Simulation summary

compound; system; functional; remark; result
Pm-3m PbTiO3(110) on Ia-3 La2O3(110); -; r²SCAN+rVV10 with HSE06 band edges; -; "valence band discontinuity ΔEv (positive if higher in PbTiO3) 0.44 eV; conduction band discontinuity ΔEc (positive if higher in PbTiO3) -1.77 eV"
H interstitial at the Al(001)/Si(001) interface; impurity sheet density 1.69×10¹⁴ cm⁻²; r²SCAN; "the contact is strongly strained; an idealized interface; this method failed its lab check"; "segregation energy from bulk Si -1.33 eV; segregation energy from bulk Al -0.50 eV; partitioning energy (bulk Al minus bulk Si) -0.82 eV"
ErSb(100) deposited on Rb2TeCl6(100); -; r²SCAN+rVV10; this method failed a lab check: work of separation; work of separation per unit area 0.33 J m-2
ScPd3(110) deposited on rhombohedral BaTiO3(11-20); -; r²SCAN+rVV10; this method failed a lab check: work of separation; work of separation per unit area 2.06 J m-2
VRh3(100) deposited on trigonal Si3N4(10-10); -; r²SCAN+rVV10 with HSE06 band edges; this method failed a lab check: a barrier's change between two metals on one substrate; "n-type barrier height 3.95 eV; p-type barrier height 2.19 eV"
Sm2O2S(01-11) deposited on AgGaTe2(101); -; r²SCAN+rVV10; -; "work of separation per unit area 0.45 J m-2; shortest nearest-neighbour distance across the interface 1.90 Å; interfacial dipole shift -0.71 eV"
amorphous Mg0.7Si0.3O1.3 on GaN; -; r²SCAN; a learned potential made the glass; "mass density of the insulator 2.801 g/cc; insulator's high-frequency relative permittivity ε∞ 2.596"
film of Hf2N2S(0001) on MgAl2Se4(0001); -; r²SCAN+rVV10 with HSE06 band edges; -; "valence band discontinuity ΔEv (positive if higher in Hf2N2S) -0.64 eV; conduction band discontinuity ΔEc (positive if higher in Hf2N2S) -0.85 eV"
Ta2Ni(110) deposited on Ti3AlC(100); -; r²SCAN+rVV10; -; "work of separation per unit area 4.72 J m-2; shortest nearest-neighbour distance across the interface 2.18 Å; contact potential -0.42 eV"
film of BaHBr(001) on CdTe(100); -; r²SCAN+rVV10 with HSE06 band edges; -; "valence band discontinuity ΔEv (positive if higher in BaHBr) -1.21 eV; conduction band discontinuity ΔEc (positive if higher in BaHBr) 1.57 eV"
Nb4O5(201) deposited on Al5C3N(0001); -; r²SCAN+rVV10 with HSE06 band edges; this method failed a lab check: a barrier's change between two metals on one substrate; "n-type barrier height 0.72 eV; p-type barrier height 1.58 eV"
Pd(111) bonded to scheelite-structured BaWO4(101); -; r²SCAN+rVV10; -; interface spacing 2.32 Å
P63/mmc TaS2(0001) on Pnma GdScO3(001); -; r²SCAN+rVV10 with HSE06 band edges; "this method failed a lab check: a barrier's change between two metals on one substrate; 4f levels left out"; "n-type barrier height 4.67 eV; p-type barrier height 1.61 eV"
crystalline Mo3ZrN4 in contact with HfO2, interfacial oxygen 4.5 nm⁻²; -; r²SCAN; "a learned potential made the glass; this method failed its lab check"; effective work function (EWF) 4.977 eV
amorphous Mg0.9Zr0.1O1.1 on GaN; -; dielectric-dependent PBE0; a learned potential made the glass; calculated insulator band gap 5.732 eV
K0.5Na0.5TaO3/NaNbO3 on NaNbO3(001); -; a dielectric-dependent hybrid+SOC; -; "valence band discontinuity ΔEv (positive if higher in K0.5Na0.5TaO3) -0.030 eV; calculated bandgap of K0.5Na0.5TaO3 4.049 eV; calculated bandgap of NaNbO3 3.531 eV"
IrSi on a Si(001) substrate, with Se segregation; -; r²SCAN; -; interfacial energy per unit area (γ_int) 1.15 J m-2
Nb6C5 on a GaN(000-1) substrate; -; r²SCAN; -; interfacial energy per unit area (γ_int) 0.01 J m-2
Ti4P3 on a ZnO(10-10) substrate; -; r²SCAN; -; interfacial energy per unit area (γ_int) -0.12 J m-2
crystalline IrRh in contact with ZrO2, interfacial oxygen 4.5 nm⁻²; -; r²SCAN; a learned potential made the glass; "Φm,vac (separated metal slab) 6.069 eV; unrelaxed work of adhesion 1.760 J m-2"
silicon substituting for gallium at the Pd(001)/GaN(0001) interface; impurity sheet density 1.42×10¹⁴ cm⁻²; HSE; "a lone dopant may differ; an idealized interface; the same calculation in r2SCAN failed its lab check on Si and Ge"; "ΔE (substituting for Ga in bulk GaN, relative to the main interface site) 1.47 eV; energy relative to the main interface site (Ga site, third atomic layer of GaN) 0.00 eV"
Ia-3 In2O3(100) on Fm-3m Rb2PtCl6(100); -; r²SCAN+rVV10 with HSE06 band edges; -; "valence band discontinuity ΔEv (positive if higher in In2O3) -0.10 eV; conduction band discontinuity ΔEc (positive if higher in In2O3) -0.51 eV"
NiSi(001) deposited on BaAgSb(10-10); -; r²SCAN+rVV10 with HSE06 band edges; this method failed a lab check: a barrier's change between two metals on one substrate; "n-type barrier height 0.63 eV; p-type barrier height -0.28 eV"
ScSi(111) deposited on ScAl3N4(010) [wurtzite (11-20)]; -; r²SCAN+rVV10; -; "shortest nearest-neighbour distance across the interface 2.02 Å; interfacial dipole shift 1.04 eV"